With r2SCAN+U, we obtain for tetragonal TiTaO4 (space group I4_1md, No. 109) an average QTAIM charge of Ti of 2.11 e, an average QTAIM charge of Ta of 3.05 e and an average QTAIM charge of O of -1.29 e.